## orthorhombic strontium zirconate [Pnma], +1% biaxial strain in the (001) plane
DFT-r2SCAN results
lattice parameter along the a axis: 5.898 Å
b lattice parameter: 8.291 Å
c lattice constant: 5.748 Å
ρ: 5.361 g/cm3
mean nearest-neighbour (NN) spacing: 2.191 Å
minimum first-shell coordination distance d_min of O: 2.102 Å
lab value: SrZrO3 (Pnma): a = 4.088 Å (on the paper's own axes); unstrained SrZrO3 (Pnma): density = 5.48 g/cm³

## LaRu2SiAs [I4mm], at 6 GPa
DFT-PBEsol results
remark: without LO-TO splitting
top zone-centre optical mode: 395 cm-1

## FeIr7 [Fm-3m], at 20 GPa
HISS results
remark: not the ground state
net magnetic moment μ: 0.6 μ_B/atom

## Nb3Zn [Pm-3m]
DFT-r2SCAN results
cell volume per atom: 17 Å³ per atom

## B5N2As3 [R3m]
DFT-r2SCAN results
remark: without LO-TO splitting
top zone-centre optical mode: 1003 cm-1

## MgZnO2 [Cmmm], +0.75% biaxial strain in the (001) plane
DFT-PBEsol results
remark: without LO-TO splitting
top zone-centre optical mode: 586 cm-1

## Mg2Ge2PBi3 [C2]
SOGGA results
remark: without LO-TO splitting
top zone-centre optical mode: 356 cm-1

## K2GeH6 [P-3m1]
rMS-RPBEl results
cell volume per atom: 15 Å³ per atom

## In3GaP4 [R3m]
DFT-PBEsol results
cell volume per atom: 24 Å³ per atom

## TiSe3 (titanium triselenide) [P21/m]
GFN1-xTB (tight binding) results
remark: doubtful
cell volume per atom: 19 Å³ per atom

## Ba3Ca4O7 [Immm]
optB88-vdW results
mh* (harmonic average over directions): 0.878 m₀

## Nb4Mo3Pt [Pmmm]
MACE-MPA-0 (machine-learned potential) results
remark: without LO-TO splitting
top zone-centre optical mode: 239 cm-1

## Te4AsP3Se2 [Cm]
PET-OMat-S+D3(BJ) (machine-learned potential) results
formation energy per atom: 0.0 eV atom⁻¹

## N3SO2F (fluorosulfuryl azide) [Cc], at 1.5 GPa
HSE03 results
calculated min. direct gap: 5.820 eV

## Ge5Si3 [Amm2]
DFT-HSE06 results
formation energy per atom: 0.0 eV atom⁻¹

## Ti3Au2NiGaAl2 [Amm2], on the lattice of Ti3Rh2NiGaAl2
DFT-r2SCAN results
mean nearest-neighbour (NN) spacing: 2.525 Å
⟨dNN⟩ (Au site, 11-fold coordination): 2.743 Å